Calculated properties

Crystal	Space group	Theory	Remark	Result
Mg5AgIn	P4/mmm	r2SCAN meta-GGA	-	EFG Vzz (Ag) 3.34 ×10²¹ V/m²; asymmetry parameter η of the Ag EFG tensor 0.00; EFG Vzz (In) 6.07 ×10²¹ V/m²; asymmetry parameter η of the In EFG tensor 0.00; In quadrupolar coupling magnitude 113 MHz; highest zero-field quadrupole resonance frequency of the In nuclei 18.9 MHz
NbInSb	Fddd	r2SCAN meta-GGA	-	worst-axis resistivity scaling figure of merit ρ0 × λ 60.8 ×10⁻¹⁶ Ω m²
monoclinic sodium cerium yttrium oxide Na3CeY2O6	C2/m, #12	r2SCAN+U	-	5d orbital population per Ce atom (occupied states) 1.3; normalized first moment of the occupied Ce 5d projected density of states about the VBM -4.91 eV; 4f orbital population per Ce atom (occupied states) 1.2; normalized first moment of the occupied Ce 4f projected density of states about the VBM -0.51 eV; 4d orbital population per Y atom (occupied states) 1.2; normalized first moment of the occupied Y 4d projected density of states about the VBM -4.82 eV
cubic Sc-Cu-Au compound Sc2CuAu	Fm-3m, #225	r2SCAN meta-GGA	-	NN Sc–Au separation 2.87 Å; NN Sc–Cu separation 2.87 Å
tetragonal niobium gallium antimonide Nb5Ga2Sb	I4/mcm, #140	r2SCAN meta-GGA	-	4d orbital population per Nb atom (occupied states) 4.3; occupied Nb 4d band center relative to the Fermi level -2.15 eV; 4s orbital population per Ga atom (occupied states) 1.0; occupied Ga 4s band center relative to the Fermi level -7.26 eV; 4p orbital population per Ga atom (occupied states) 2.3; occupied Ga 4p band center relative to the Fermi level -2.97 eV
orthorhombic Sr-Sn compound Sr3Sn4	Immm, #71	r2SCAN meta-GGA	-	worst-axis resistivity scaling figure of merit ρ0 × λ 50.5 ×10⁻¹⁶ Ω m²
orthorhombic Y-Sc-Mg compound Y5ScMg6	Cmmm, #65	r2SCAN meta-GGA	-	volume per atom 27 Å^3/atom
monoclinic hafnium zirconium tantalum nitride Hf2ZrTaN4	P2/m, #10	r2SCAN meta-GGA	-	K0 291 GPa
CdInAlCl6	P312	HSE06 hybrid DFT	-	theoretical smallest valence-to-conduction band separation at the same k-point 4.24 eV; bandgap calculated with spin–orbit coupling (SOC) 4.05 eV
rhombohedral nickel chromium tin oxide Ni2CrSnO6	R3, #146	r2SCAN+U	metallic, and in good metals electrons carry most of the heat	K/μ 2.26; longitudinal acoustic velocity 7.25 km s⁻¹; transverse acoustic velocity 3.83 km s⁻¹; average sound speed v_avg 4.28 km s⁻¹; θ_Debye 586 K; κph,min 1.8 W m-1 K-1
C14H14Cl2N2O4	P-1	r2SCAN with spin–orbit coupling	-	SOC-induced valence-band spin splitting 0.00 meV; spin-splitting coefficient αVB 0.00 eV Å; conduction-band spin splitting 0.00 meV; linear spin-splitting coefficient of the conduction band 0.00 eV Å
rhombohedral rubidium lithium aluminum chloride RbLiAl2Cl8	R-3, #148	r2SCAN+rVV10	-	electron mass m* in the basal (ab) plane 0.43 m₀; conduction-band effective mass along c 0.47 m₀
monoclinic Na3Fe2(PO4)3	C2/c, #15	r2SCAN+U	-	EFG Vzz (Fe) 1.55 ×10²¹ V/m²; asymmetry parameter η of the Fe EFG tensor 0.65
rhombohedral CaMg3(CO3)4	R32, #155	r2SCAN meta-GGA	-	NN C–O separation 1.28 Å; NN Mg–O separation 2.03 Å; NN Ca–O separation 2.40 Å
cubic Ce-Rh compound CeRh3	Pm-3m, #221	r2SCAN meta-GGA	-	avg. Bader charge (Ce) 1.37 e; avg. Bader charge (Rh) -0.46 e
Sc2ZrRh5B2	P4/mbm	r2SCAN meta-GGA	-	CIELAB lightness L* 73; a* 1; b* value 0.00; C* value in CIELAB color space 1
Sr3Pd2Zn4	C2/m	r2SCAN meta-GGA	-	K0 43 GPa
orthorhombic RbCu2Br2Cl	Cmcm, #63	r2SCAN+rVV10	-	avg. Bader charge (Rb) 0.86 e; avg. Bader charge (Cu) 0.52 e; avg. Bader charge (Br) -0.62 e; avg. Bader charge (Cl) -0.67 e
trigonal V4CNS2	P-3m1, #164	r2SCAN meta-GGA	-	intraband plasma frequency 2.16 eV; rms electron group velocity at EF 1.41 ×10⁵ m/s; product of resistivity and mean free path 17.4 ×10⁻¹⁶ Ω m²; lowest free-carrier plasma energy 0.98 eV; max. plasma freq. 2.55 eV; resistivity–mean free path product along the best axis 12.4 ×10⁻¹⁶ Ω m²
Pd5AuIn3	P63/mcm	r2SCAN meta-GGA	-	NN Pd–In separation 2.62 Å; Au–Au nearest-neighbor distance 2.81 Å; Pd–Pd nearest-neighbor distance 2.81 Å
Pb3Ga10GeO20	C2/m	r2SCAN with spin–orbit coupling	-	SOC-induced valence-band spin splitting 0.00 meV; spin-splitting coefficient αVB 0.00 eV Å; conduction-band spin splitting 0.00 meV; linear spin-splitting coefficient of the conduction band 0.00 eV Å
monoclinic calcium gold arsenide Ca2AuAs2	C2/m, #12	r2SCAN meta-GGA	-	worst-axis resistivity scaling figure of merit ρ0 × λ 882 ×10⁻¹⁶ Ω m²
Y2Cu3Ga5	P-4m2	r2SCAN meta-GGA	-	EFG Vzz (Y) 2.75 ×10²¹ V/m²; asymmetry parameter η of the Y EFG tensor 0.69
monoclinic barium cerium niobium oxide Ba2CeNbO6	C2/m, #12	r2SCAN+U	-	stiffness coefficient c44 28.9 GPa; stiffness coefficient c55 67.2 GPa; stiffness coefficient c66 30.4 GPa; stiffness coefficient c15 7.7 GPa; stiffness coefficient c25 -15.7 GPa; stiffness coefficient c35 -12.9 GPa